We ran PBEsol on Au$_3$In$_2$GaSb$_2$ [Pmm2] (remark: doubtful: it includes the strain energy of another functional's geometry) and found that its mixing enthalpy with respect to Pmm2 Au$_3$In$_3$Sb$_2$ and Pmm2 Au$_3$Ga$_3$Sb$_2$ is 5.717 meV atom⁻¹.
When Au$_3$InGa$_2$Sb$_2$ [Pmm2] is calculated with PBEsol (remark: doubtful: it includes the strain energy of another functional's geometry), the mixing enthalpy with respect to Pmm2 Au$_3$In$_3$Sb$_2$ and Pmm2 Au$_3$Ga$_3$Sb$_2$ is 5.868 meV atom⁻¹.